Crystal, Space group, Theory, Result
LaAu9Ga3, C2/m, DFT (r2SCAN), free-carrier plasma energy without interband screening 4.70 eV; minimum unscreened plasma energy over polarizations 4.32 eV; lowest plasmon excitation energy 11.28 eV; plasmonic figure of merit −ε′/ε″ at 633 nm 0.85; solar energy absorption of an opaque layer 30 %; VLT (10 nm film) 29 %
TaPt6Al, P4/mmm, DFT (r2SCAN), free-carrier plasma energy without interband screening 2.02 eV; minimum unscreened plasma energy over polarizations 1.93 eV; solar energy absorption of an opaque layer 42 %; VLT (10 nm film) 12 %; hyperbolic bandwidth 0.00 eV; average interband ε₂ between 800 and 2500 nm 28
HfAu₂Zn, No. 194, DFT (r2SCAN), free-carrier plasma energy without interband screening 3.75 eV; minimum unscreened plasma energy over polarizations 2.89 eV; lowest plasmon excitation energy 12.98 eV; solar energy absorption of an opaque layer 49 %; VLT (10 nm film) 28 %; hyperbolic bandwidth 0.00 eV
Ti₆NiP₂, No. 189, DFT (r2SCAN), free-carrier plasma energy without interband screening 3.08 eV; minimum unscreened plasma energy over polarizations 1.95 eV; lowest plasmon excitation energy 18.69 eV; plasmonic figure of merit −ε′/ε″ at 633 nm 0.02; solar energy absorption of an opaque layer 43 %; VLT (10 nm film) 22 %